Computed values

amorphous SiO$_{2}$ with a methylated surface, used as a model of SiOCH, having 2.8 Si-CH$_{3}$ and 1.4 OH per square nanometer, reaction AlH3(NMe3) → AlH3* + NMe3 (AlH3(NMe3) = trihydrido(trimethylamine)aluminium) at a full inhibitor layer of (dimethylamino)trimethylsilane (bound by SiMe3(NMe2) + H* → SiC3H9* + C2H7N; 0.7 per nm²), 1.45 nm² cell, gas at 10 Pa
functional: transition-state theory on r2SCAN+rVV10
remark: not checked against measurements; no saddle was found; one patch of a glass that a learned potential made; the products lie above the transition state; the slab may have a lower form; with estimated vibrations
log10 of the net rate per site in s⁻¹ at 150 °C, for this reaction in the absence of competing ones: -4.8
log10 of the net rate per site in s⁻¹ at 250 °C, for this reaction in the absence of competing ones: -3.6
log10 of the net rate per site in s⁻¹ at 350 °C, for this reaction in the absence of competing ones: -3.0

a-MoO$_{3}$ surface (4.1 OH nm⁻²) representing the native oxide of molybdenum, reaction O-H* + MoCl5 → O-MoCl4* + HCl at a full inhibitor layer of bis(dimethylamino)dimethylsilane (bound by SiMe2(NMe2)2 + H* → SiC4H12N* + C2H7N; 2.0 per nm²), 1.46 nm² cell, gas at 10 Pa
functional: transition-state theory on rev-vdW-DF2//r2SCAN+rVV10
remark: not checked against measurements; a structure isn't fully relaxed; from a constrained structure, not a true saddle; its electronic state is in doubt; one patch of a glass that a learned potential made; with estimated vibrations
log10 of the net rate per site in s⁻¹ at 250 °C, for this reaction in the absence of competing ones: -0.5
log10 of the net rate per site in s⁻¹ at 400 °C, for this reaction in the absence of competing ones: -0.5
log10 of the net rate per site in s⁻¹ at 550 °C, for this reaction in the absence of competing ones: -0.4

H/O/TiN(111) with a full O layer on the next-layer N sites and an H:O ratio of 1:3, H sitting on O, reaction Ru(cymene)(chd) → Ru(cymene)* + chd (with further changes of bonds; Ru(cymene)(chd) = (1,3-cyclohexadiene)(p-cymene)ruthenium), 0.93 nm² cell, gas at 10 Pa
functional: transition-state theory on r2SCAN+rVV10
remark: this method missed its lab check on sticking probabilities; crowded by its periodic images; other bonds change too; with estimated vibrations
log10 of the net rate per site in s⁻¹ at 150 °C, for this reaction in the absence of competing ones: -9.5
log10 of the net rate per site in s⁻¹ at 250 °C, for this reaction in the absence of competing ones: -7.3
log10 of the net rate per site in s⁻¹ at 350 °C, for this reaction in the absence of competing ones: -6.2
log10 of the net rate per site in s⁻¹ at 450 °C, for this reaction in the absence of competing ones: -5.4

bare Cu(111) surface, reaction Co(iPr-amd)2 → C16H33CoN4* + H* (by C-H scission; Co(iPr-amd)2 = bis(N,N'-diisopropylacetamidinato)cobalt), 1.48 nm² cell, gas at 10 Pa
functional: transition-state theory on rev-vdW-DF2//r2SCAN+rVV10
remark: this method missed its lab check on sticking probabilities; a lower, reacted state exists; assumes that the H is carried off; the adsorbed molecule has a nearly broken bond
log10 of the net rate per site in s⁻¹ at 150 °C, for this reaction in the absence of competing ones: 3.5
log10 of the net rate per site in s⁻¹ at 250 °C, for this reaction in the absence of competing ones: 1.9
log10 of the net rate per site in s⁻¹ at 350 °C, for this reaction in the absence of competing ones: 0.7
log10 of the net rate per site in s⁻¹ at 450 °C, for this reaction in the absence of competing ones: -0.2

Si$_{0.5}$Ge$_{0.5}$(100)-(2×1) slab with one H adsorbed on each atom of the surface dimers, reaction Ge-H* + MoCl5 → Ge-Cl* + MoHCl4, 1.22 nm² cell, gas at 10 Pa
functional: transition-state theory on optB88-vdW//r2SCAN+rVV10
remark: r2SCAN+rVV10 missed its lab check on sticking probabilities; one random arrangement of the alloy; with estimated vibrations
log10 of the net rate per site in s⁻¹ at 150 °C, for this reaction in the absence of competing ones: 3.0
log10 of the net rate per site in s⁻¹ at 250 °C, for this reaction in the absence of competing ones: 2.3
log10 of the net rate per site in s⁻¹ at 350 °C, for this reaction in the absence of competing ones: 1.9
log10 of the net rate per site in s⁻¹ at 450 °C, for this reaction in the absence of competing ones: 1.6

amorphous Al2O3 with 7.2 OH per nm², reaction MoCl5 → MoCl5* (between the inhibitors) at a full inhibitor layer of bis(dimethylamino)dimethylsilane (bound by SiMe2(NMe2)2 + H* → SiC4H12N* + C2H7N; 1.8 per nm²), 1.11 nm² cell, gas at 10 Pa
functional: transition-state theory on optB88-vdW//r2SCAN+rVV10
remark: not checked against measurements; from a constrained structure, not a true saddle; one patch of a glass that a learned potential made; the product can fall back, so it assumes a further step that takes 1 s; the slab has a lower form; the top may be a constrained point on the way into the layer; with estimated vibrations
log10 of the net rate per site in s⁻¹ at 250 °C, for this reaction in the absence of competing ones: 2.5
log10 of the net rate per site in s⁻¹ at 400 °C, for this reaction in the absence of competing ones: -1.2
log10 of the net rate per site in s⁻¹ at 550 °C, for this reaction in the absence of competing ones: -3.6

bare Mo(110) surface, reaction [C6H13S]* + MoCl5 → Cl* + [C6H13S]MoCl4* at a full inhibitor layer of hexanethiol (bound by HexSH → C6H13S* + ½ H2; 5.9 per nm²), less one molecule per cell,, 1.54 nm² cell, gas at 10 Pa
functional: transition-state theory on rev-vdW-DF2//r2SCAN+rVV10
remark: not checked against measurements; from a constrained structure, not a true saddle; the adsorbed precursor is ionized, so this holds only at about one per cell; the reference layer relaxed to a lower form; the separated products may be too high; the top may be a constrained point on the way into the layer; with estimated vibrations
log10 of the net rate per site in s⁻¹ at 250 °C, for this reaction in the absence of competing ones: 0.1
log10 of the net rate per site in s⁻¹ at 400 °C, for this reaction in the absence of competing ones: 0.0
log10 of the net rate per site in s⁻¹ at 550 °C, for this reaction in the absence of competing ones: -0.1

bare W(110) surface, reaction MoCl5 → MoCl4* + Cl* at a full inhibitor layer of (dimethylamino)dimethyl(3,3,3-trifluoropropyl)silane (bound by SiMe2(C2H4CF3)(NMe2) → SiC6H13NF3* + CH3*; 1.3 per nm²), less one molecule per cell,, 1.48 nm² cell, gas at 10 Pa
functional: transition-state theory on optB88-vdW//r2SCAN+rVV10
remark: not checked against measurements; a higher saddle may lie on the way; an unconfirmed saddle; other bonds change too; with estimated vibrations
log10 of the net rate per site in s⁻¹ at 250 °C, for this reaction in the absence of competing ones: 4.1
log10 of the net rate per site in s⁻¹ at 400 °C, for this reaction in the absence of competing ones: 4.1
log10 of the net rate per site in s⁻¹ at 550 °C, for this reaction in the absence of competing ones: 4.0